Relaxed structures from a DFT study of these cases:
- P on Si's site with added H near the interface of HfO2/SiO2 on Si0.75Ge0.25(001) strained to Si
- P on Si's site near the interface of HfO2/SiO2 on Si0.75Ge0.25(001) strained to Si

They can include metastable forms and reference structures, such as a clean host or a free molecule. Learned potentials proposed many of the starting structures, and made any amorphous part.

A periodic cell (Ge22H4Hf33O130PSi99, charge -1), relaxed in r2SCAN:
289
Lattice="10.8885 0 0 0 10.8885 0 1.0626 -0.3853 38.1647" pbc="T T T"
O 2.859 2.756 0.061
O 8.331 8.125 0.112
Si 4.061 3.857 0.229
Si 9.49 9.267 0.207
Si 1.61 1.743 0.333
Si 2.015 7.056 0.3
Si 4.09 9.381 0.286
Si 7.221 6.977 0.41
Si 7.515 1.797 0.495
Si 9.159 3.564 0.491
Ge 2.847 0.05 1.545
Si 0.263 8.137 1.503
Si 8.528 0.045 1.641
Si 5.692 2.771 1.613
Si 3.083 5.501 1.641
Ge 5.608 8.176 1.64
Ge 8.323 5.385 1.737
Ge 0.086 2.75 1.77
Si 4.315 1.368 2.946
Ge 1.58 4.202 3.007
Si 9.832 6.784 2.966
Si 1.54 9.516 2.977
Ge 7.042 9.604 2.982
Si 6.935 4.086 3.139
Si 4.353 6.796 3.115
Si 9.785 1.286 3.179
Si 5.637 0.035 4.384
Ge 2.957 2.729 4.368
Si 8.365 2.708 4.433
Si 0.226 5.502 4.442
Si 2.934 8.193 4.376
Ge 8.43 8.15 4.357
Si 5.668 5.463 4.52
Si 0.279 10.838 4.475
Si 1.612 1.359 5.811
Si 7 1.363 5.765
Si 4.285 4.093 5.802
Si 9.758 4.088 5.785
Si 1.593 6.846 5.765
Si 7.064 6.818 5.825
Si 4.31 9.539 5.777
Si 9.765 9.514 5.784
Ge 8.386 0.003 7.149
Si 2.993 0.037 7.173
Si 0.237 2.727 7.167
Ge 5.635 2.701 7.168
Ge 2.934 5.475 7.176
Si 8.422 5.454 7.176
Ge 0.205 8.139 7.178
Si 5.694 8.19 7.17
Si 9.771 1.367 8.544
Si 4.373 6.8 8.549
Ge 1.598 9.56 8.547
Si 4.312 1.353 8.614
Si 1.572 4.092 8.562
Ge 7.036 4.089 8.566
Si 9.731 6.793 8.594
Si 7.03 9.547 8.573
Si 11.078 0.002 9.927
Si 2.987 2.795 9.928
Si 11.087 5.427 9.935
Ge 3.016 8.17 9.932
Si 8.388 8.197 9.942
Si 5.724 0.026 9.975
Ge 8.374 2.651 9.992
Si 5.669 5.436 9.966
Si 1.595 1.388 11.162
Si 1.591 6.793 11.248
Si 9.713 4.092 11.304
Si 7.033 6.823 11.277
Si 4.399 9.539 11.313
Si 4.393 4.053 11.404
Si 9.722 9.554 11.366
Si 6.985 1.352 11.488
Ge 3.047 0.139 12.544
Ge 11.068 2.64 12.568
Si 2.967 5.499 12.614
Si 11.212 8.214 12.613
Ge 8.427 5.539 12.699
Ge 5.682 8.108 12.761
Si 8.331 -0.079 12.859
Si 5.856 2.879 12.931
Ge 1.647 4.02 13.87
Si 1.693 9.618 13.856
Si 9.958 6.868 14.014
Si 4.43 1.344 14.088
Si 9.71 1.373 14.093
Si 4.205 6.797 14.154
Ge 7.052 9.334 14.393
Si 7.195 4.794 14.631
Si 2.737 2.465 15.236
Si 11.058 5.192 15.235
Si 0.543 0.203 15.273
P 5.005 4.975 15.302
Si 8.722 3.117 15.379
Si 3.265 8.717 15.353
Si 5.098 10.344 15.396
Si 8.368 7.578 15.562
O 1.623 1.347 15.708
O 7.622 6.129 15.662
O 9.995 4.076 15.871
H 0.934 5.825 16.336
O 3.036 3.229 16.645
O 8.194 2.261 16.69
O 11.178 10.267 16.685
H 5.321 -0.149 16.82
O 2.447 8.636 16.82
O 5.077 5.578 16.878
O 8.832 7.968 17.109
Si 1.249 9.371 17.652
O 6.449 3.637 18.021
Si 7.821 2.78 18.167
Si 2.59 3.361 18.173
Si 5.278 4.736 18.245
O 10.081 5.904 18.177
O 1.061 3.933 18.299
Si 9.763 7.48 18.343
O 11.165 8.287 18.368
O 9.189 3.497 18.722
O 3.813 4.254 18.801
Si 10.501 4.482 18.826
O 1.941 10.266 18.824
O 2.715 1.912 18.861
O 7.373 1.577 19.14
O 5.907 5.638 19.447
Si 2.043 0.731 19.703
O 8.977 7.717 19.785
O 11.428 1.257 20.06
O 6.618 10.111 20.137
Si 7.48 0.593 20.399
O 10.719 4.747 20.406
O 9.074 0.286 20.579
Si 6.346 5.214 20.946
O 2.874 0.51 21.074
Si 10.346 1.035 21.208
O 7.792 4.564 21.237
Si 9.168 7.987 21.371
Hf 5.969 8.816 21.448
O 5.254 4.17 21.581
O 6.337 6.674 21.68
O 10.336 8.953 21.736
O 7.036 1.232 21.811
O 3.216 5.758 21.824
Hf 9.68 4.467 21.977
O 9.995 2.42 22.059
O 4.125 8.236 22.068
O 7.822 8.576 22.193
O 2.83 3.133 22.324
Si 3.86 4.364 22.341
O 9.296 6.588 22.251
O 1.522 7.7 22.31
O 10.978 0.275 22.5
Si 2.983 7.184 22.532
O 5.367 10.277 22.734
Hf 3.119 1.023 22.956
O 11.257 4.809 23.307
Hf 0.656 9.234 23.279
Hf 7.546 6.631 23.482
O 2.546 9.948 23.473
Hf 6.549 0.85 23.692
O 4.877 1.959 23.749
O 1.553 1.809 23.884
O 3.811 4.597 24.002
O 6.438 5.002 23.978
Hf 10.399 1.538 24.11
O 8.825 4.863 24.115
O 8.376 1.983 24.168
O 3.313 7.198 24.209
O 5.851 7.606 24.218
Hf 1.815 3.824 24.323
Hf 4.415 9.181 24.276
O 11.428 7.828 24.816
Hf 10.398 6.032 24.882
O 8.693 7.45 24.944
O 10.603 10.602 24.896
O 6.193 10.141 25.049
Hf 5.009 5.914 25.142
O 3.69 0.336 25.217
Hf 7.474 3.606 25.17
O 10.973 3.067 25.417
O 1.349 5.477 25.62
O 6.554 1.665 25.71
Hf 4.516 2.193 25.88
O 2.689 3.005 26.05
O 5.559 4.006 26.092
Hf 2.126 7.312 26.16
O 3.688 8.765 26.184
O 6.673 6.261 26.487
O 3.728 6.016 26.666
O 8.576 9.764 26.683
O 9.761 5.991 26.762
Hf 6.79 -0.25 26.912
Hf 8.27 7.578 26.936
Hf 10.495 10.413 26.945
O 1.432 0.768 27.007
O 1.254 9.113 27.025
O 7.97 3.749 27.065
Hf 2.996 10.465 27.057
O 9.901 1.445 27.193
Hf 0.915 2.708 27.308
O 4.668 0.877 27.511
O 6.465 8.809 27.712
Hf 6.485 4.906 28.052
O 1.916 6.896 28.225
O 9.947 7.938 28.176
O 7.245 1.124 28.349
O 10.368 3.907 28.355
Hf 8.854 2.489 28.534
O 2.219 3.783 28.472
O 4.882 3.656 28.615
Hf 3.351 5.467 28.647
O 7.999 6.162 28.708
Hf 9.932 5.849 28.903
O 5.198 6.379 29.004
O 2.749 9.71 29.021
O 10.597 10.326 29.032
Hf 11.697 8.504 29.133
Hf 5.578 1.869 29.363
O 0.905 1.86 29.506
Hf 5.744 8.318 29.545
O 7.278 3.461 29.562
O 5.389 10.474 29.819
O 3.708 1.495 30.051
O 11.045 6.928 30.267
O 9.259 1.871 30.428
Hf 2.34 2.961 30.353
O 2.882 5.103 30.535
O 7.361 8.195 30.522
Hf 10.881 0.482 30.741
Hf 3.583 10.35 30.676
O 9.521 4.654 30.891
O 4.38 8.458 31.041
O 0.902 9.35 31.042
O 5.833 2.493 31.394
Hf 7.912 3.233 31.552
O 1.929 0.843 31.757
O 1.038 3.674 31.808
Si 10.558 4.49 32.11
Si 7.693 8.394 32.091
O 3.487 3.37 32.223
O 7.057 4.92 32.224
Hf 11.148 7.858 32.3
O 9.863 0.083 32.431
O 2.375 7.199 32.414
O 9.155 7.833 32.353
O 7.445 9.942 32.462
Hf 2.495 5.171 32.617
Si 4.816 2.589 32.671
O 7.788 1.693 32.78
O 11.217 5.801 32.774
O 6.483 7.581 32.908
O 3.194 9.825 32.853
O 4.245 1.103 33.033
Si 8.39 0.235 33.077
Si 2.731 0.463 33.146
O 4.709 5.932 33.092
Hf 4.036 7.938 33.117
O 9.738 3.572 33.207
Si 6.359 5.927 33.244
O 5.429 3.306 34
O 11.181 8.71 34.086
O 1.91 0.767 34.464
O 2.427 5.178 34.575
O 8.247 0.049 34.698
O 7.173 5.828 34.654
Si 9.966 3.42 34.874
O 3.399 7.591 34.968
O 11.496 2.871 35.199
O 8.773 2.489 35.404
O 9.625 4.901 35.407
O 9.246 7.457 35.385
O 3.476 2.533 35.468
Si 5.104 2.785 35.533
Si 10.745 8.126 35.522
Si 1.945 1.95 35.588
Si 8.477 6.048 35.616
Si 2.426 6.427 35.603
Si 7.793 1.222 35.716
O 6.181 1.548 35.657
O 11.804 6.954 35.867
O 5.446 3.78 36.777
O 10.816 9.198 36.766
O 1.858 1.26 37.046
O 2.84 5.857 37.066
O 7.869 5.971 37.115
O 8.123 0.758 37.214
H 5.806 9.566 37.242
H 10.71 3.607 37.33
O 4.043 7.895 37.961

A periodic cell (Ge22H4Hf33O130PSi99, charge -1), relaxed in r2SCAN:
289
Lattice="10.8885 0 0 0 10.8885 0 1.0626 -0.3853 38.1647" pbc="T T T"
O 2.846 2.743 0.063
O 8.316 8.111 0.114
Si 4.049 3.843 0.232
Si 9.477 9.252 0.211
Si 1.597 1.73 0.332
Si 2 7.038 0.303
Si 4.074 9.365 0.287
Si 7.207 6.963 0.409
Si 7.502 1.779 0.495
Si 9.144 3.546 0.491
Ge 2.828 0.034 1.543
Si 0.245 8.117 1.505
Si 8.511 0.027 1.643
Si 5.676 2.749 1.611
Si 3.067 5.483 1.645
Ge 5.591 8.159 1.64
Ge 8.305 5.367 1.734
Ge 0.07 2.731 1.77
Si 4.295 1.35 2.943
Ge 1.56 4.184 3.008
Si 9.81 6.765 2.966
Si 1.522 9.498 2.974
Ge 7.023 9.588 2.983
Si 6.92 4.063 3.134
Si 4.338 6.779 3.116
Si 9.769 1.268 3.18
Si 5.613 0.017 4.381
Ge 2.935 2.708 4.366
Si 8.347 2.687 4.433
Si 0.202 5.483 4.441
Ge 8.406 8.13 4.358
Si 2.912 8.174 4.374
Si 5.654 5.439 4.513
Si 0.26 10.816 4.475
Si 1.592 1.336 5.811
Si 6.977 1.342 5.761
Si 4.265 4.075 5.792
Si 9.736 4.068 5.787
Si 1.567 6.828 5.762
Si 7.044 6.791 5.826
Si 4.286 9.52 5.774
Si 9.745 9.492 5.783
Ge 8.355 -0.027 7.142
Si 2.968 0.011 7.177
Si 0.214 2.705 7.162
Ge 5.614 2.688 7.16
Si 8.412 5.44 7.186
Ge 2.911 5.454 7.162
Ge 11.07 8.119 7.182
Si 5.655 8.153 7.16
Si 9.736 1.345 8.527
Si 1.552 4.078 8.548
Si 4.295 1.334 8.602
Ge 6.999 4.09 8.56
Si 4.314 6.793 8.554
Si 9.73 6.767 8.615
Ge 1.571 9.536 8.558
Si 7.005 9.487 8.55
Si 5.694 -0.035 9.928
Si 11.033 -0.022 9.916
Si 2.954 2.774 9.909
Si 8.35 8.148 9.947
Ge 8.364 2.662 9.962
Si 5.623 5.443 9.957
Si 11.115 5.415 9.96
Ge 2.96 8.141 9.978
Si 1.554 1.373 11.133
Si 9.706 4.095 11.285
Si 6.993 6.784 11.304
Si 4.373 9.52 11.317
Si 7 1.274 11.38
Si 4.333 4.063 11.379
Si 1.586 6.76 11.369
Si 9.692 9.508 11.35
Ge 2.961 0.097 12.515
Ge 11.046 2.63 12.549
Si 5.746 2.709 12.743
Ge 8.279 5.376 12.708
Si 11.081 8.146 12.681
Si 8.348 -0.057 12.811
Si 3.025 5.492 12.761
Ge 5.678 8.131 12.781
Ge 1.538 4.059 13.892
Si 1.576 9.624 13.857
Si 4.308 1.359 14.045
Si 9.689 6.812 14.04
Si 9.715 1.352 14.094
Si 6.797 4.205 14.199
Si 4.26 6.896 14.283
Ge 7.005 9.504 14.36
Si 2.652 2.506 15.221
Si 8.562 3.037 15.247
Si 10.857 5.191 15.209
Si 0.51 0.218 15.3
Si 3.189 8.798 15.31
Si 5.004 10.426 15.373
Si 8.245 7.802 15.625
O 1.597 1.363 15.751
O 9.737 4.105 15.775
O 7.104 6.617 15.94
P 5.53 6.944 16.226
H 0.732 5.797 16.323
O 8.079 2.246 16.624
O 3.078 3.309 16.581
O 11.15 10.285 16.717
H 5.251 -0.058 16.789
O 2.428 8.678 16.81
O 5.051 5.62 17.003
O 8.893 8.079 17.125
Si 1.245 9.395 17.666
Si 7.805 2.768 18.116
Si 2.583 3.393 18.11
O 6.429 3.634 18.063
O 1.048 3.968 18.225
O 10.034 5.927 18.181
Si 5.278 4.727 18.321
Si 9.78 7.515 18.36
O 11.198 8.287 18.401
O 9.188 3.489 18.634
O 2.685 1.928 18.766
O 3.795 4.253 18.806
Si 10.48 4.486 18.783
O 1.936 10.287 18.84
O 7.408 1.563 19.113
O 5.916 5.62 19.517
Si 2.051 0.775 19.677
O 8.987 7.745 19.799
O 11.444 1.307 20.059
O 6.656 10.112 20.142
Si 7.506 0.603 20.391
O 10.707 4.711 20.369
O 9.101 0.305 20.595
O 2.907 0.582 21.038
Si 6.374 5.198 21.006
Si 10.374 1.057 21.213
O 7.82 4.547 21.274
Si 9.185 8.001 21.386
Hf 5.998 8.817 21.447
O 5.277 4.153 21.627
O 6.369 6.67 21.717
O 7.048 1.253 21.797
O 3.251 5.768 21.831
O 10.353 8.966 21.752
Hf 9.717 4.481 21.981
O 10.023 2.433 22.08
O 4.154 8.242 22.071
O 7.843 8.585 22.213
O 2.83 3.155 22.337
O 9.318 6.596 22.255
O 1.549 7.71 22.309
Si 3.875 4.372 22.362
O 11.023 0.291 22.494
Si 3.01 7.194 22.536
O 5.401 10.278 22.728
Hf 3.128 1.041 22.938
O 11.285 4.83 23.311
Hf 0.685 9.245 23.281
Hf 7.573 6.643 23.505
O 2.577 9.966 23.451
Hf 6.568 0.864 23.679
O 4.885 1.96 23.741
O 1.576 1.817 23.898
O 3.827 4.604 24.021
O 6.461 5.011 23.991
Hf 10.422 1.546 24.114
O 8.851 4.876 24.13
O 8.396 1.987 24.169
O 3.336 7.209 24.212
O 5.875 7.617 24.238
Hf 1.832 3.832 24.336
Hf 4.44 9.195 24.278
O 11.458 7.836 24.818
Hf 10.421 6.043 24.895
O 10.626 10.605 24.893
O 8.725 7.466 24.959
O 6.215 10.156 25.044
O 3.708 0.339 25.224
Hf 7.496 3.612 25.177
Hf 5.031 5.925 25.153
O 10.987 3.078 25.42
O 1.369 5.485 25.633
O 6.568 1.677 25.702
Hf 4.531 2.198 25.875
O 2.706 3.012 26.061
O 5.578 4.012 26.102
Hf 2.149 7.322 26.168
O 3.708 8.776 26.187
O 6.696 6.268 26.494
O 3.749 6.027 26.674
O 8.595 9.772 26.687
O 9.782 5.999 26.774
Hf 6.81 -0.241 26.907
Hf 8.289 7.587 26.949
Hf 10.516 10.42 26.945
O 1.448 0.775 27.009
O 1.272 9.119 27.03
O 7.988 3.755 27.071
Hf 3.015 10.474 27.062
O 9.916 1.452 27.192
Hf 0.93 2.714 27.314
O 4.684 0.892 27.513
O 6.481 8.821 27.714
Hf 6.502 4.912 28.058
O 1.937 6.905 28.232
O 9.962 7.945 28.188
O 7.258 1.132 28.347
O 10.382 3.911 28.361
Hf 8.869 2.492 28.537
O 2.231 3.791 28.477
O 4.894 3.67 28.625
Hf 3.369 5.471 28.654
O 8.015 6.166 28.716
Hf 9.947 5.851 28.912
O 5.214 6.389 29.009
O 2.764 9.718 29.028
O 10.614 10.333 29.032
Hf 0.824 8.508 29.138
Hf 5.589 1.876 29.362
O 0.916 1.865 29.505
Hf 5.754 8.328 29.545
O 7.291 3.462 29.565
O 5.403 10.484 29.823
O 3.719 1.503 30.051
O 11.062 6.93 30.273
O 9.271 1.874 30.431
Hf 2.35 2.966 30.355
O 2.894 5.108 30.539
O 7.37 8.197 30.521
Hf 10.892 0.485 30.742
Hf 3.599 10.359 30.681
O 9.529 4.658 30.894
O 4.394 8.466 31.046
O 0.907 9.354 31.046
O 5.842 2.496 31.396
Hf 7.921 3.234 31.555
O 1.938 0.846 31.756
O 1.045 3.678 31.809
Si 10.566 4.493 32.114
Si 7.7 8.394 32.09
O 3.493 3.372 32.225
O 7.061 4.921 32.222
Hf 11.154 7.86 32.303
O 9.871 0.083 32.43
O 2.381 7.203 32.416
O 9.161 7.832 32.353
O 7.452 9.942 32.459
Hf 2.502 5.174 32.618
Si 4.822 2.591 32.671
O 7.795 1.692 32.78
O 11.223 5.803 32.78
O 6.49 7.581 32.907
O 3.199 9.826 32.857
O 4.251 1.103 33.03
Si 8.397 0.234 33.075
Si 2.737 0.465 33.146
O 4.713 5.934 33.09
Hf 4.041 7.94 33.121
O 9.742 3.573 33.208
Si 6.363 5.927 33.241
O 5.431 3.306 34.004
O 11.181 8.711 34.091
O 1.91 0.767 34.46
O 2.432 5.174 34.575
O 8.251 0.045 34.695
O 7.173 5.824 34.651
Si 9.966 3.416 34.875
O 3.404 7.586 34.972
O 11.496 2.87 35.199
O 8.773 2.485 35.403
O 9.624 4.896 35.41
O 9.246 7.451 35.386
O 3.476 2.526 35.468
Si 5.104 2.78 35.534
Si 10.744 8.12 35.524
Si 1.944 1.947 35.587
Si 8.475 6.043 35.616
Si 2.428 6.422 35.603
Si 7.793 1.216 35.712
O 6.181 1.542 35.654
O 11.806 6.95 35.865
O 5.441 3.77 36.783
O 10.809 9.188 36.773
O 1.85 1.252 37.042
O 2.832 5.842 37.066
O 7.86 5.962 37.112
O 8.12 0.746 37.209
H 5.789 9.549 37.241
H 10.696 3.585 37.329
O 4.025 7.88 37.967

A periodic cell (Ge22H4Hf33O130PSi99, net moment 1 μB), relaxed in r2SCAN:
289
Lattice="10.8885 0 0 0 10.8885 0 1.0626 -0.3853 38.1647" pbc="T T T"
O 2.849 2.751 0.077
O 8.32 8.121 0.128
Si 4.053 3.851 0.222
Si 9.482 9.26 0.201
Si 1.599 1.738 0.325
Si 2.006 7.048 0.289
Si 4.08 9.376 0.28
Si 7.212 6.969 0.403
Si 7.508 1.79 0.484
Si 9.15 3.559 0.486
Ge 2.834 0.044 1.538
Si 0.253 8.127 1.496
Si 8.52 0.039 1.633
Si 5.683 2.761 1.605
Si 3.075 5.494 1.634
Ge 5.596 8.167 1.633
Ge 8.31 5.377 1.734
Ge 0.074 2.741 1.765
Si 4.305 1.36 2.935
Ge 1.568 4.197 2.995
Si 9.821 6.775 2.958
Si 1.528 9.507 2.967
Ge 7.031 9.598 2.97
Si 6.922 4.075 3.132
Si 4.341 6.789 3.107
Si 9.773 1.278 3.173
Ge 8.417 8.143 4.345
Si 5.625 0.026 4.371
Ge 2.943 2.721 4.354
Si 8.352 2.699 4.425
Si 0.214 5.493 4.433
Si 2.92 8.184 4.367
Si 5.652 5.453 4.511
Si 0.266 10.827 4.467
Si 1.599 1.351 5.796
Si 6.987 1.351 5.754
Si 4.265 4.084 5.792
Si 9.745 4.08 5.773
Si 1.579 6.837 5.757
Si 7.054 6.807 5.81
Si 4.297 9.53 5.763
Si 9.752 9.504 5.776
Ge 8.372 -0.008 7.14
Si 5.678 8.174 7.149
Si 2.977 0.026 7.157
Si 0.219 2.714 7.15
Ge 5.62 2.691 7.151
Si 8.415 5.449 7.164
Ge 2.914 5.464 7.169
Ge 11.079 8.129 7.172
Si 9.761 1.355 8.533
Si 1.538 4.085 8.549
Ge 7.023 4.081 8.542
Si 4.354 6.796 8.533
Ge 1.585 9.553 8.537
Si 4.299 1.342 8.593
Si 9.719 6.783 8.591
Si 7.021 9.517 8.552
Si 5.695 -0.015 9.937
Si 11.062 -0.011 9.92
Si 2.947 2.768 9.896
Si 5.668 5.44 9.937
Si 11.063 5.417 9.943
Ge 2.999 8.161 9.923
Si 8.376 8.183 9.941
Ge 8.372 2.66 9.97
Si 1.571 1.379 11.162
Si 1.576 6.788 11.244
Si 4.329 4.088 11.335
Si 9.689 4.084 11.325
Si 7.012 6.817 11.278
Si 4.384 9.523 11.312
Si 7.021 1.278 11.415
Si 9.714 9.54 11.364
Ge 3.007 0.103 12.534
Ge 11.053 2.633 12.575
Si 2.953 5.51 12.623
Si 11.194 8.196 12.614
Si 5.635 2.652 12.71
Ge 8.373 5.521 12.719
Ge 5.678 8.106 12.766
Si 8.336 -0.089 12.866
Ge 1.637 4.02 13.86
Si 1.67 9.595 13.877
Si 9.941 6.853 14.023
Si 4.362 1.284 14.134
Si 9.703 1.368 14.106
Si 4.209 6.795 14.159
Ge 7.054 9.337 14.397
Si 7.284 4.913 14.791
Si 2.702 2.477 15.249
Si 11.072 5.198 15.245
Si 0.532 0.19 15.301
P 5.037 4.953 15.263
Si 8.749 3.108 15.43
Si 3.258 8.7 15.37
Si 5.099 10.312 15.423
Si 8.42 7.652 15.605
O 1.598 1.355 15.715
O 7.666 6.203 15.79
O 10.028 4.068 15.882
H 0.955 5.847 16.33
O 3.02 3.264 16.633
O 8.229 2.231 16.716
O 11.193 10.251 16.706
H 5.316 -0.152 16.837
O 5.078 5.51 16.838
O 2.456 8.623 16.833
O 8.903 8.053 17.127
Si 1.273 9.37 17.686
O 6.464 3.62 17.977
Si 7.836 2.773 18.191
Si 2.585 3.376 18.177
Si 5.293 4.709 18.24
O 10.08 5.923 18.16
O 1.063 3.962 18.298
Si 9.792 7.501 18.377
O 11.208 8.282 18.411
O 9.197 3.517 18.714
O 2.71 1.917 18.832
O 3.824 4.251 18.792
Si 10.503 4.509 18.841
O 1.98 10.277 18.826
O 7.37 1.589 19.165
O 5.932 5.62 19.42
Si 2.062 0.745 19.713
O 8.986 7.73 19.794
O 11.442 1.256 20.056
O 6.627 10.112 20.138
Si 7.492 0.586 20.417
O 10.72 4.78 20.41
O 9.091 0.292 20.562
Si 6.359 5.222 20.939
O 2.903 0.532 21.071
Si 10.356 1.04 21.208
O 7.801 4.564 21.221
Si 9.172 8 21.386
Hf 5.971 8.828 21.466
O 5.258 4.185 21.567
O 6.352 6.687 21.657
O 10.344 8.964 21.734
O 7.059 1.222 21.828
O 3.218 5.765 21.817
O 10.002 2.429 22.047
Hf 9.682 4.472 21.991
O 4.125 8.241 22.048
O 7.829 8.59 22.204
O 2.843 3.138 22.32
Si 3.867 4.374 22.339
O 9.297 6.595 22.251
O 1.524 7.708 22.307
O 10.985 0.283 22.5
Si 2.986 7.192 22.526
O 5.359 10.293 22.742
Hf 3.136 1.033 22.968
O 11.264 4.814 23.305
Hf 0.663 9.24 23.283
Hf 7.55 6.645 23.486
O 2.552 9.956 23.467
Hf 6.557 0.853 23.711
O 4.889 1.972 23.758
O 1.561 1.816 23.88
O 3.817 4.61 23.997
O 6.444 5.014 23.969
Hf 10.407 1.544 24.115
O 8.832 4.868 24.105
O 8.384 1.992 24.169
O 3.318 7.21 24.203
O 5.853 7.618 24.201
Hf 1.824 3.831 24.325
Hf 4.412 9.193 24.285
O 11.433 7.832 24.816
Hf 10.403 6.035 24.886
O 8.7 7.454 24.944
O 10.61 10.608 24.895
Hf 5.014 5.923 25.138
O 6.197 10.144 25.055
O 3.696 0.342 25.215
Hf 7.478 3.613 25.169
O 10.979 3.074 25.415
O 1.355 5.482 25.618
O 6.563 1.669 25.717
Hf 4.524 2.2 25.894
O 2.696 3.011 26.048
O 5.564 4.014 26.081
Hf 2.13 7.316 26.163
O 3.693 8.771 26.188
O 6.678 6.264 26.478
O 3.734 6.022 26.662
O 8.581 9.766 26.683
O 9.766 5.992 26.762
Hf 6.793 -0.252 26.922
Hf 8.274 7.582 26.94
Hf 10.498 10.418 26.946
O 1.436 0.773 27.005
O 1.256 9.116 27.025
O 7.974 3.752 27.062
Hf 2.998 10.469 27.062
O 9.905 1.451 27.19
Hf 0.917 2.712 27.309
O 4.674 0.873 27.513
O 6.475 8.803 27.714
Hf 6.488 4.908 28.047
O 1.92 6.897 28.225
O 9.95 7.938 28.179
O 7.251 1.123 28.353
O 10.371 3.91 28.356
Hf 8.857 2.491 28.534
O 2.224 3.782 28.471
O 4.887 3.647 28.596
Hf 3.352 5.467 28.644
O 8 6.165 28.704
Hf 9.933 5.849 28.906
O 5.201 6.374 29.002
O 2.749 9.713 29.022
O 10.599 10.328 29.03
Hf 0.81 8.505 29.134
Hf 5.582 1.87 29.363
O 0.906 1.86 29.503
Hf 5.748 8.313 29.546
O 7.279 3.463 29.56
O 5.393 10.468 29.815
O 3.713 1.494 30.052
O 11.048 6.929 30.27
O 9.26 1.874 30.428
Hf 2.341 2.958 30.352
O 2.889 5.101 30.532
O 7.364 8.187 30.525
Hf 10.882 0.483 30.74
Hf 3.589 10.349 30.674
O 9.519 4.657 30.891
O 4.382 8.454 31.041
O 0.9 9.352 31.042
O 5.834 2.494 31.393
Hf 7.912 3.233 31.55
O 1.93 0.845 31.756
O 1.038 3.677 31.803
Si 10.559 4.492 32.108
Si 7.692 8.393 32.093
O 3.485 3.369 32.224
O 7.057 4.919 32.226
Hf 11.146 7.857 32.296
O 9.863 0.083 32.43
O 2.374 7.2 32.414
O 9.154 7.833 32.361
O 7.443 9.942 32.458
Hf 2.495 5.172 32.61
Si 4.815 2.589 32.668
O 7.788 1.695 32.784
O 11.216 5.801 32.776
O 6.481 7.581 32.911
O 3.195 9.824 32.852
O 4.245 1.104 33.037
Si 8.389 0.234 33.072
Si 2.732 0.463 33.142
O 4.707 5.93 33.092
Hf 4.036 7.938 33.114
O 9.739 3.571 33.206
Si 6.356 5.926 33.242
O 5.427 3.306 34
O 11.184 8.706 34.089
O 1.91 0.765 34.462
O 2.422 5.172 34.572
O 8.246 0.044 34.695
O 7.168 5.825 34.655
Si 9.964 3.417 34.868
O 3.399 7.587 34.97
O 11.493 2.87 35.204
O 8.776 2.485 35.409
O 9.623 4.896 35.41
O 9.245 7.452 35.394
O 3.474 2.528 35.478
Si 5.102 2.781 35.527
Si 10.745 8.119 35.518
Si 1.942 1.948 35.581
Si 8.475 6.042 35.61
Si 2.424 6.423 35.594
Si 7.792 1.219 35.707
O 6.179 1.547 35.66
O 11.805 6.952 35.877
O 5.44 3.774 36.779
O 10.809 9.192 36.768
O 1.849 1.257 37.044
O 2.838 5.846 37.061
O 7.866 5.962 37.114
O 8.117 0.751 37.209
H 5.8 9.563 37.24
H 10.711 3.613 37.334
O 4.031 7.892 37.965
